First-principles data

compound  symmetry  case  method  remark  result
Bi2Pd2Sr  #2  substitutional Mg on the Bi site (5-fold site), 1-in-12 replacement  HSE06  -  DOS within ~0.4 eV of EF 0.386 states/eV per atom
Ga2Ni3La2  #11  substitutional Sn on the Ga site, 1-in-8 replacement  MS-PBEl  -  DOS within ~0.4 eV of EF 0.663 states/eV per atom
Zr2Si2TeSe  P4mm  -  OFR2  -  volume per atom 20.0 Å^3/atom
Si5Ge3Sn2  Imm2  neutral Li interstitial, 30-atom cell, from the pure elements  LDA  doubtful  energy of formation -0.13 eV
ZnMgSSe  #160  -  HSE06@PBE  -  calculated bandgap energy 2.95 eV
BaOsTeO6  P312  neutral Li interstitial, 27-atom cell  MVS  -  M_tot per cell 5.007 μ_B; largest atomic spin magnetic moment 1.349 μ_B
(010)-oriented BiAlCa2O6 surface  #14  11.1 Å thin film  HSEsol  -  calculated direct gap Eg,dir 2.005 eV
RuMnCaSi2  #119  -  PET-OMat-S (machine-learned potential)  -  frequency of the lowest Γ-point optical mode (negative values denote imaginary frequencies) 167.6 cm⁻¹
Ag2CeK2S4  #12  -  PBEsol  -  ΔEf -1.14 eV per atom
IrCa3Ba  #166  -  optPBE-vdW  -  DOS within ~0.4 eV of EF 0.789 states/eV per atom
MnNb3S6  #182  substitutional Cu on the Mn site, 1-in-4 replacement  r2SCAN  -  ΔE_sub 1.84 eV
Heusler GaCo2Fe  -  substitutional Re on the Ga site, 1-in-8 replacement  PBEsol  -  DOS within ~0.4 eV of EF 0.660 states/eV per atom; spin polarization P close to the Fermi level -30.62 %; M_tot per cell 40.77 μ_B; largest atomic spin magnetic moment 2.763 μ_B
GaHf2C  #160  neutral Ga-on-C antisite defect, 28 atoms per supercell  r2SCAN  -  DOS within ~0.4 eV of EF 0.381 states/eV per atom
Zr3RhCu2Al3  P-62m  Ga substituting for Al, 11.1% Ga  HSE06  -  DOS within ~0.4 eV of EF 0.563 states/eV per atom
(110)-oriented AgY3Mg2 surface  #123  7.8 Å thin film  PET-MAD-S 1.6 (machine-learned potential)  -  surface energy σ 1.02 J m⁻²
Al3Ga3As2Sb4  C222  -  r2SCAN  -  ΔEf 0.06 eV per atom
BiAgBaTe3  #11  -  PET-OMat-S+D3(BJ) (machine-learned potential)  -  incompressibility 32 GPa
RaF2  Fm-3m  (110) surface, 4.5 Å film  r²SCAN+D4+SOC  -  surface energy σ 0.46 J m⁻²
NiIrO4  -  (001) slab, ~10 Å thick, indexed on the ordered crystal's axes, outermost O replaced by N  PBEsol  -  DOS within ~0.2 eV of EF 0.613 states/eV per atom; spin polarization P close to the Fermi level 0.98 %; largest atomic spin magnetic moment 0.111 μ_B
LaTe2S  Cmcm  -  rVV10  -  volume per atom 29.8 Å^3/atom
YAgSe2  P2/m  -  PET-OMat-S (machine-learned potential)  -  Debye temperature from elastic constants 214.0 K
NbZr3HfN5  #107  neutral Hf-on-Zr antisite defect (site 3 of 3), 50-site supercell, all Δμ = 0 relative to the elemental phases  vdW-DF2  doubtful: it includes the strain energy of another functional's geometry  energy of formation -0.38 eV
HfSi2C3  Imm2  Lu substituting for Hf, 1 in 9  r²SCAN+rVV10  -  ΔE_sub 1.33 eV
NiZnAs  F-43m  neutral Ni-on-As antisite, 24-atom cell  HSE06  -  DOS within ~0.4 eV of EF 0.374 states/eV per atom